Mn2Al3Si2 [Cm] / hybrid DFT (HSE06) / density of states within about 0.2 eV of the Fermi energy: 0.107 states/eV per atom / spin polarization near the Fermi level: 1.48 % / maximum site-projected spin moment: 0.906 μB
chalcopyrite ZnGeP2 [I-42d], Se substituting for Ge, 25% Se / optB88-vdW / theoretical occupied-unoccupied gap: 0.105 eV
Bi1 Sb3 Se4 Te2 [Cm], 2D form, 2L / HSE06+D3 / cleavage energy: 0.23 J m⁻²
Cd1 Hg1 S3 Zn1 [P1], neutral point defect v_S (site 2 of 4), 24-atom supercell / rev-vdW-DF2 / theoretical largest energy gap near the Fermi level: 1.053 eV / theoretical occupied-unoccupied gap: 1.053 eV
Cd5 Hg3 Se4 Te4 [Pm], point defect Cl_Te (site 1 of 4), 1 of 8 replaced / hybrid DFT (HSE06) (remark: doubtful: it includes the strain energy of another functional's geometry) / ΔE_sub: 0.11 eV
Br3 Cl1 Cs2 Hg1 [Immm], (100) surface, 10.9 Å slab / DFT (PBEsol) / conduction band minimum below the vacuum level: 3.96 eV
Pb2O3 (dilead trioxide) [Pnma], (001) surface, 11.7 Å slab / hybrid DFT (HSE06) (remark: doubtful: the cells may differ in a second way, such as a distortion that only some of them made, so their differences needn't come from the stated change) / theoretical minimum direct band gap: 2.172 eV
In1 N1 Ti2 [R3m], (11-20) surface, 9.1 Å slab / DFT (PBEsol) / work function: 3.51 eV